Simulation summary

Formula	Space group	Theory	Remark	Result
Sn2Ir3S2	R-3m	SevenNet-l3i5 (machine-learned potential)	without LO-TO splitting	highest zone-center phonon frequency 349 cm-1
ordered Na0.25Li1.75Se	P-43m	PBEsol	-	longitudinal speed of sound in a polycrystal 4.736 km/s; transverse speed of sound in a polycrystal 2.801 km/s; elastic Debye temperature 346.9 K